First-principles data

CoAl2Sn2 (C2/m) by r²SCAN → D(E) averaged from about 0.2 eV below to about 0.2 eV above E_F 0.385 states/eV per atom
Ti2CoPtSi2 (R3m) by PBEsol+SOC → D(E) averaged from about 0.2 eV below to about 0.2 eV above E_F 0.633 states/eV per atom